Calculated properties

Formula; Symmetry; Case; Theory; Density of electronic states g(E) within roughly 0.4 eV on either side of the Fermi level [states/eV per atom]
SnAu₃Sb₂; I4/mmm; gallium substituting for tin (Ga(Sn)), sublattice concentration 1/5; PBEsol+D3(BJ); 0.437
Ba3SrIr2O8; Amm2; -; DFT-LDA; 0.491